Computed values

| crystal | space group | system | functional | remark | result |
|---|---|---|---|---|---|
| Sc6TeO12 | R-3, no. 148 | substitutional lead on the scandium site, site fraction 1/12 | PBEsol+U | - | total spin moment ms of the cell 0.929 Bohr magnetons; maximum local spin moment 0.250 Bohr magnetons |
| TiCu2Al | Fm-3m | V substituting for Ti, 25% V | HSE06 | doubtful | total spin moment ms of the cell 2.305 Bohr magnetons |
| Ba2LaRuO6 | P-1 | Zr substituting for La, 1 in 4 | PBEsol | not the ground state | total spin moment ms of the cell 11 Bohr magnetons; maximum local spin moment 1.575 Bohr magnetons |
| LN-type ZnTiO3 | - | substitutional rhenium on the titanium site, site fraction 1/8 | r2SCAN+rVV10 | - | total spin moment ms of the cell 3 Bohr magnetons |
| wurtzite BN | - | substitutional copper on the boron site, site fraction 1/24 | PBEsol | - | total spin moment ms of the cell 2 Bohr magnetons; maximum local spin moment 0.624 Bohr magnetons |
| Sn2Mo2S5Se3 | Cm | P substituting for S (next to 3 Sn), 1 in 15 | r2SCAN+rVV10 | doubtful | total spin moment ms of the cell 0.333 Bohr magnetons; maximum local spin moment 0.160 Bohr magnetons |
| wadsleyite (Mg2SiO4) | - | substitutional iron on the magnesium site (site 2 of 3), site fraction 1/16 | r²SCAN | - | total spin moment ms of the cell 4 Bohr magnetons; maximum local spin moment 3.485 Bohr magnetons |
| MnCl2Br2 | P-1, no. 2 | substitutional niobium on the manganese site, site fraction 1/6 | r²SCAN | - | total spin moment ms of the cell 16 Bohr magnetons; maximum local spin moment 3.810 Bohr magnetons |
| In4P2AsSb | Pmm2, no. 25 | substitutional germanium on the phosphorus site (site 3 of 3), site fraction 1/8 | PBEsol | doubtful | total spin moment ms of the cell 0.358 Bohr magnetons; maximum local spin moment 0.056 Bohr magnetons |
| GaBNP | - | neutral gallium vacancy in a sheet, 32 atoms per supercell | PBEsol | doubtful | total spin moment ms of the cell 0.105 Bohr magnetons; maximum local spin moment 0.019 Bohr magnetons |
| Na2SO3 | P-3 | neutral Na vacancy (site 1 of 3), 36-atom cell | HLE16 | - | total spin moment ms of the cell 1 Bohr magnetons; maximum local spin moment 0.039 Bohr magnetons |
| Ga2BiSbO8 | Cmmm, no. 65 | neutral antisite gallium on the bismuth sublattice, 48 atoms per supercell | r²SCAN | doubtful | total spin moment ms of the cell 1.999 Bohr magnetons; maximum local spin moment 0.691 Bohr magnetons |
| Sr2GeO4 | Ama2, no. 40 | substitutional lanthanum on the strontium site (15-fold site), site fraction 1/8 | r²SCAN | - | total spin moment ms of the cell 1 Bohr magnetons; maximum local spin moment 0.173 Bohr magnetons |
| CsC2O2 | C2/m, no. 12 | neutral interstitial hydrogen atom, 40 atoms per supercell | WC | - | total spin moment ms of the cell 1 Bohr magnetons; maximum local spin moment 0.417 Bohr magnetons |
| Tl5Te2Br | I4/mcm | neutral Br vacancy, 32-atom cell | PBEsol | doubtful | total spin moment ms of the cell 0.219 Bohr magnetons; maximum local spin moment 0.010 Bohr magnetons |
| Na2Li2HfO4 | C2/m | neutral Na vacancy, 27-atom cell | r²SCAN | - | total spin moment ms of the cell 1 Bohr magnetons; maximum local spin moment 0.290 Bohr magnetons |
| hexagonal GaS | - | substitutional hafnium on the gallium site, site fraction 1/16 | rVV10 | doubtful: the moment doesn't fit the electron count, so bands are partly filled on this k-mesh | total spin moment ms of the cell 0.830 Bohr magnetons; maximum local spin moment 0.210 Bohr magnetons |
| Sn4Ge3Si5 | P3m1, no. 156 | substitutional arsenic on the silicon site (site 5 of 5), site fraction 1/15 | r²SCAN | doubtful | total spin moment ms of the cell 0.297 Bohr magnetons; maximum local spin moment 0.026 Bohr magnetons |
| Na5CuO2Te | P4/mmm, no. 123 | substitutional iodine on the tellurium site, site fraction 1/4 | N12 | - | total spin moment ms of the cell 0.926 Bohr magnetons; maximum local spin moment 0.027 Bohr magnetons |
| thortveitite-type Sc2Ge2O7 | C2/m, no. 12 | substitutional arsenic on the germanium site, site fraction 1/8 | PBEsol | - | total spin moment ms of the cell 1 Bohr magnetons; maximum local spin moment 0.176 Bohr magnetons |
| In6Ga2TeSe7 | - | neutral indium vacancy (site 3 of 6) in a sheet, 32 atoms per supercell | r²SCAN | doubtful | total spin moment ms of the cell 0.333 Bohr magnetons; maximum local spin moment 0.059 Bohr magnetons |
| AlPSe3 | C2/m, no. 12 | neutral selenium vacancy (next to 2 Al and 1 P), 30 atoms per supercell | r²SCAN | doubtful: the moment doesn't fit the electron count, so bands are partly filled on this k-mesh | total spin moment ms of the cell 1 Bohr magnetons; maximum local spin moment 0.337 Bohr magnetons |
| Rb2PdH6 | Fm-3m, no. 225 | neutral hydrogen self-interstitial, 36 atoms per supercell | r2SCAN+D3(BJ) | - | total spin moment ms of the cell 1 Bohr magnetons; maximum local spin moment 0.199 Bohr magnetons |
| SnHfGe2O7 | C2, no. 5 | substitutional gallium on the germanium site, Ga doping level: 25% | r2SCAN+D3(BJ) | - | total spin moment ms of the cell 1 Bohr magnetons; maximum local spin moment 0.217 Bohr magnetons |
| SrHfO3 | Cmcm, no. 63 | substitutional ruthenium on the strontium site (4-fold site), site fraction 1/8 | AM05 | - | total spin moment ms of the cell 4 Bohr magnetons; maximum local spin moment 3.198 Bohr magnetons |
| KYIn2Cl6 | R3 | Cd substituting for In (site 2 of 2), 1 in 6 | BEEF-vdW | - | total spin moment ms of the cell 1 Bohr magnetons; maximum local spin moment 0.365 Bohr magnetons |
| BeSe | P4/nmm, no. 129 | substitutional antimony on the selenium site, site fraction 1/16 | LDA | doubtful | total spin moment ms of the cell 0.343 Bohr magnetons; maximum local spin moment 0.060 Bohr magnetons |
| Pb5SSe3Te | Cm, no. 8 | neutral antisite lead on the selenium sublattice (site 3 of 3), 30 atoms per supercell | LDA | - | total spin moment ms of the cell 0.001 Bohr magnetons; maximum local spin moment 0.000 Bohr magnetons |
| TiBr2 | - | V substituting for Ti in a sheet, 25% V | r²SCAN | doubtful: the cells may be in different spin or electronic states, so their differences needn't come from the stated change | total spin moment ms of the cell 3 Bohr magnetons; maximum local spin moment 2.443 Bohr magnetons |
| La3ScO6 | Amm2 | neutral La vacancy (site 2 of 2), 30-atom cell | mTASK | doubtful | total spin moment ms of the cell 3 Bohr magnetons |
| RbLaMo2O8 | P4/nnc, no. 126 | neutral molybdenum vacancy, 24 atoms per supercell | r²SCAN | - | total spin moment ms of the cell 2 Bohr magnetons; maximum local spin moment 0.352 Bohr magnetons |
| Li2CdSiO4 | Pmn21, no. 31 | substitutional indium on the silicon site, site fraction 1/4 | PBEsol | - | total spin moment ms of the cell 1 Bohr magnetons; maximum local spin moment 0.160 Bohr magnetons |